Computed values

According to RPBE, alpha-quartz silica (remark: doubtful: it includes the strain energy of another functional's geometry) has an energy relative to the P41212 phase of 16.78 meV per atom.
At the SevenNet-l3i5 (machine-learned potential) level, tellurium dioxide in No. 19 shows an energy relative to the P41212 phase of 1.56 meV per atom.
At the r²SCAN level, stannous fluoride in No. 225 (remark: doubtful: it includes the strain energy of another functional's geometry) shows an energy relative to the P41212 phase of 114.2 meV per atom.